DFT results

crystal & case & functional & remark & result \\
\hline
H2O adsorbed on Ru(10-15) precovered with 0.6 cymene per nm² & 1.69 nm² cell, cymene: p-cymene & r²SCAN+rVV10//rev-vdW-DF2 & the same calculation in rev-vdW-DF2 missed its lab check on clean surfaces; the search may have missed a lower arrangement of the layer; the clean surface's cell may differ in width & coverage-induced change in adsorption energy from the clean surface (positive if weaker) 0.06 eV \\
a-InGaZnO (In:Ga:Zn = 1:2:1) & Ga atom (neighbours O at 1.84, 1.89 and 2.14 Å; H at 1.99 Å; nearest metal Zn at 2.73 Å; 1.87 Å from the defect) with the most spin in its sphere at an O vacancy holding one H (charge 0; as H on metal; the missing O was bonded to 2 Ga and 1 Zn; nearest metals Ga at 1.7 Å, Ga at 1.9 Å, Zn at 2.6 Å, Ga at 3.0 Å and Ga at 3.2 Å) & r²SCAN & a learned potential made the glass; it may ionize in a larger cell; this form is never the stable one in HSE06 & integrated s spin density within the atom's PAW sphere 0.175 electrons; spin-up minus spin-down p occupancy of the atom's PAW sphere 0.104 electrons; spin-up minus spin-down d occupation in the atom's PAW sphere 0.001 electrons \\
Mn solute at the fcc Ir Σ5 (001) twist boundary & 1.35 solute atoms/nm² & GGA-PBEsol & the same calculation in r2SCAN missed its lab check; the functionals disagree on the sign & most negative segregation energy among the sites, from the most stable site in bulk Ir (negative = attractive) 0.06 eV \\
Σ3 (22-1)/(001)[1-10] asymmetric tilt grain boundary in fcc Cu & tensile test perpendicular to the GB plane at 0 K with fixed in-plane lattice parameters, 42-site bicrystal 2.5 Å wide at its narrowest, GBs 13 Å apart, E$_{cut}$ = 450 eV & r²SCAN & - & mean lateral stress at the highest normal stress, tension positive 14.7 GPa; shear stress τ on the boundary plane at maximum σ$_n$ 1.1 GPa \\
an O vacancy near the interface of SiO2 on the polar faces of 4H-SiC & 0.7 Å into the amorphous SiO2 from interface 2, the C face, (000-1), of 4H-SiC against SiO2 & HSE & one site in one model; shallow levels aren't counted & energetically favoured defect charge q throughout the energy gap of 4H-SiC 0.00 e \\
gas-phase dissociation NbF4(OiPr) → NbF3(OiPr) + F & - & B2GP-PLYP-D3(BJ)//ωB97X-D3(BJ) & not checked against measurements & dissociation energy at 0 K 5.44 eV \\
indium gallium oxide (amorphous, 1 In per 1 Ga) & In atom (with a share of the trapped electrons; neighbours O at 2.12, 2.15, 2.21 and 2.33 Å; nearest metal Ga at 2.63 Å; 1.85 Å from the defect) at an O vacancy (charge 0; the missing O was bonded to 1 In and 2 Ga; nearest metals Ga at 1.4 Å, In at 1.9 Å, Ga at 2.2 Å, In at 3.6 Å and Ga at 3.7 Å) & LAK ΔSCF on r²SCAN geometries & not checked against measurements; a learned potential made the glass & In 3d core-level binding energy shift relative to the In average in the defect-free film -0.42 eV \\
bare beta-Ga$_2$O$_3$(010) & reaction GaCl3(CO)* + 3 H* (on O) → Ga vacancy holding 3 H + GaCl3(CO)(g) at a top Ga atom (originally bonded to 3 O), simulation cell with a 1.37 nm² cross-section parallel to the surface & RPBE//r²SCAN+rVV10 & not checked against measurements; a state may be metastable; the surface is metastable, as it has a lower form & desorption energy (E$_{des}$) of the etch product 1.10 eV \\
O_i defect in amorphous In-Ga-Zn oxide, cation ratio In:Ga:Zn = 3:2:1 & site where the defect resides as a peroxide in charge state 0, first O coordinated by In (2.28, 2.43, 2.49 Å), second O by In (2.14, 2.20, 2.43 Å) & HSE & a learned potential made the glass; not checked against measurements, and a related check on crystals missed; the RPA puts such levels lower in energy; one site in one model & transition level (0/-2) below E$_c$ 1.34 eV \\
(101)-oriented α-cristobalite SiO$_2$ with 4.9 × 10¹⁴ surface Cl atoms/cm² & O atom (in O3; bonded to O, and to Cl of the surface) of reacted O3 (turned into ClO3 (with Cl from the slab, on Si)), areal coverage of 0.61 per square nanometer & r²SCAN ΔSCF on r²SCAN+rVV10 geometries & its lab check passed, but had no case like this; other products may be lower & initial-state O 1s chemical shift referenced to the substrate signal 3.71 eV \\
aqueous [Mg(C2H3O2)(OH)(H2O)4] & octahedral, singlet, ligand bound by 1 carboxyl O; ligand, in any protonation state: acetate & B3LYP-D4/C-PCM with no outer waters & - & internuclear distance between the most positively charged H and the O bonded to it 0.970 angstrom; zero-point energy (ZPE) 419.8 kJ/mol; coordination number of Mg 6 \\
hydroxylated α-Al$_2$O$_3$(0001) termination with 15.3 μ-OH/nm² & O atom (in a molecule with no bond to the surface; bonded to C; one of 3 alike) of intact adsorbed tricarbonyl(1,3-cyclohexadiene)ruthenium, areal coverage of 0.73 per square nanometer & r²SCAN ΔSCF on r²SCAN+rVV10 geometries & not checked against measurements & core-level O 1s binding-energy shift (relative to O bonded to C in gaseous Ru(chd)(CO)3) -0.89 eV; initial-state part of the O 1s shift (relative to O bonded to C in gaseous Ru(chd)(CO)3) -0.13 eV; final-state (screening) part of the O 1s shift (relative to O bonded to C in gaseous Ru(chd)(CO)3) -0.76 eV \\
2% biaxially compression-strained free-standing 2H-WS$_2$ monolayer carrying a single F adatom & - & HSE & such values missed their lab check & donor level (+1/0) above E$_v$ 0.52 eV; donor level (+1/0) below E$_c$ 2.03 eV; vacuum-aligned ε(+1/0) -5.51 eV; acceptor level (0/-1) above E$_v$ 1.20 eV; acceptor level (0/-1) below E$_c$ 1.35 eV; vacuum-aligned ε(0/-1) -4.83 eV \\
monoclinic hafnium oxide & sulfur–zirconium complex (S$_{O}$–Zr$_{Hf}$), lowest-energy structure taken separately for each charge & r²SCAN & its two charges lie on unlike sites or axes; not checked against measurements & acceptor level (0/-1) above E$_v$ 4.49 eV; pressure coefficient of the energy separation from the VBM up to the (0/-1) level 21 meV/GPa; pressure derivative of the (0/-1) level depth below the conduction-band minimum -16 meV/GPa \\
F on O's site in amorphous In2O3 & at an O site originally bonded to In at 2.10 Å, In at 2.18 Å, In at 2.21 Å, In at 2.22 Å, Fermi level at the conduction band minimum, against ½F2 and ½O2 & HISS & a learned potential made the glass; not checked against measurements; one site in one model & defect formation energy, q = +1 -1.17 eV \\
interstitial H near the Ge(110)/GeO$_2$ interface & within amorphous GeO$_2$, 1.8 Å off interface 2, attached to 1 O in charge state q = +1, to 1 O in charge state q = -1 & HSE & one site in one model; shallow levels aren't counted; its depth differs with its charge & charge state of lowest formation energy over the whole Ge band gap 1 e \\